compound	space group	functional	density [g/cm³]	energy above competing phases [meV/atom]
Rb$_{2}$KFeF$_{5}$	P4/nmm, tetragonal	r2SCAN+U	3.67	15